Calculations on cubic potassium silicofluoride with r2SCAN meta-GGA yield a B0 of 25 GPa.
Calculations on monoclinic Ba6Y2Ga4O15 (No. 13) with r2SCAN meta-GGA yield a B0 of 99 GPa.
With r2SCAN meta-GGA, we obtain for monoclinic Cs2Ta3Br9 (No. 12) a B0 of 8 GPa.
Calculations on monoclinic ZnBeSi2N4 (No. 7) with r2SCAN meta-GGA yield a computed band gap volume deformation potential of -8.65 eV, a pressure derivative of the band gap of 39.2 meV per GPa and a computed hydrostatic deformation potential of the lowest direct gap (dE_g^dir/dlnV) of -7.24 eV.
Calculations on orthorhombic La3AlS6 (No. 36) with r2SCAN meta-GGA yield an atomic volume of 26.2 Å³ per atom.
With r2SCAN meta-GGA, we obtain for tetragonal AgCuZnGeTe4 (No. 82) a volumetric mass density of 5.90 g cm⁻³, a decomposition energy (negative if stable) of 24 meV atom⁻¹ and a cohesion energy of 2.86 eV atom⁻¹.
With r2SCAN+DMFT at 600 K with a fixed double counting, paramagnetic, we obtain for tetragonal CoNi6Al (No. 123) a DMFT spectral gap in the paramagnetic state of 0.0 eV, a largest DMFT instantaneous on-site magnetic moment (z component) of 1.66 μ_B and a largest dynamically screened local magnetic moment along a single axis in the paramagnetic phase (DMFT) of 1.08 μ_B.
With r2SCAN meta-GGA, we obtain for orthorhombic Pd3Se (No. 63) a net magnetic moment μ of 0.00 μB per atom.
Calculations on tetragonal LiMnO2 (I41/amd) with r2SCAN meta-GGA yield a modulus of rigidity (G) of 72 GPa and a Young's modulus E of 178 GPa.
Calculations on tetragonal Ag2MnGeS4 (No. 82) with HSE06 hybrid DFT yield a net magnetic moment μ of 0.00 μB per atom.
With HSE06 hybrid DFT, we obtain for BiInS2 (R-3m) an atomic volume of 26.5 Å³ per atom.
With r2SCAN meta-GGA, we obtain for the (331) surface plane of cubic LiIr2Si (No. 225) a WF of 4.10 eV.
Calculations on Sc2TeSe2 (Immm) with r2SCAN+rVV10 yield a modulus of rigidity (G) of 32 GPa and a Young's modulus E of 79 GPa.
Calculations on monoclinic ordered TiGe0.75Si0.25 (No. 11) with r2SCAN meta-GGA yield an atomic volume of 15.6 Å³ per atom.
Calculations on hexagonal Lu3C2Bi (No. 194) with r2SCAN meta-GGA yield a net magnetic moment μ of 0.00 μB per atom.
Calculations on triclinic Fe4Ti2O9 (No. 1) with r2SCAN+U yield a B0 of 193 GPa.
Calculations on rhombohedral manganese orthotellurate (Mn3TeO6) (No. 148) with r2SCAN+U (remark: not an altermagnet) yield a transport spin polarization for the optimal current direction of 0.00 %, a largest altermagnetic band splitting of 0.00 eV and a mean altermagnetic band splitting of 0.000 eV.
With r2SCAN+DMFT at 600 K with a fixed double counting, paramagnetic, we obtain for tetragonal Fe5Al3 (No. 127) a DMFT spectral gap in the paramagnetic state of 0.0 eV, a largest DMFT instantaneous on-site magnetic moment (z component) of 2.31 μ_B and a long-lived local magnetic moment (DMFT) of 1.78 μ_B.
Calculations on orthorhombic silver copper sulfide (AgCuS) (No. 63) with HSE06 hybrid DFT (remark: relaxed again to a volume 8% larger than its try's) yield a Heyd–Scuseria–Ernzerhof (HSE06) bulk modulus B of 40.6 GPa, a shear modulus (HSE06) of 15 GPa and a Young's modulus E from the HSE06 hybrid functional of 39 GPa.
With r2SCAN+rVV10, we obtain for AgVAs2S6 (P1) a formation energy from the elements of -0.32 eV atom⁻¹.
With HSE06 hybrid DFT, we obtain for SrHgO2 (R-3m) a computed energy band gap of 3.97 eV.
Calculations on tetragonal ordered In0.5Ga0.5N (No. 122) with HSE06 hybrid DFT yield a net magnetic moment μ of 0.00 μB per atom.
With r2SCAN meta-GGA, we obtain for hexagonal SrGaAsO (No. 186) a volumetric mass density of 4.97 g cm⁻³, a decomposition energy (negative if stable) of -87 meV atom⁻¹ and a cohesion energy of 4.39 eV atom⁻¹.
Calculations on tetragonal Tl2MoCl6 (No. 139) with r2SCAN meta-GGA yield a net magnetic moment μ of 0.00 μB per atom.